DFT results

Mg segregant at the Al-terminated Ir(111)/α-Al2O3(0001) coincidence interface, lowest-energy site, one solute atom per 0.77 nm², 3:1 surface unit cell match, twist angle 30°, Al2O3 strain -1.1% and -1.1%; r²SCAN (remark: an idealized interface, with no sites tried inside the Al2O3); shortest Mg-Ir distance from the solute 2.67 Å; Bader charge of the Mg solute 1.65 e; Voronoi volume of the Mg solute 14.0 Å³